{"formula": "In4GaAlSb6", "sg": "C2", "case": "silicon replacing indium (Si(In)) (site 2 of 4), 1/12 substitution", "xc": "TM", "density of states within about 0.4 eV of the Fermi energy [states/eV per atom]": 0.416}
{"formula": "Ga13Pb2Al10N25", "sg": "P1", "case": "long dopant–dopant distance", "xc": "r²SCAN+rVV10", "calculated maximum gap around the Fermi energy [eV]": 1.741, "calculated E_LUMO − E_HOMO [eV]": 0.298}
{"formula": "Hf3TaS7Se", "sg": "P3m1", "case": "neutral hafnium-site vacancy (V(Hf)) (site 3 of 3), 36-site supercell", "xc": "LDA", "density of states within about 0.4 eV of the Fermi energy [states/eV per atom]": 0.313}
{"formula": "L21-TiNi2Al", "xc": "WC", "density of states within about 0.2 eV of the Fermi energy [states/eV per atom]": 0.858, "Fermi-surface average of v_F [10⁵ m/s]": 3.083}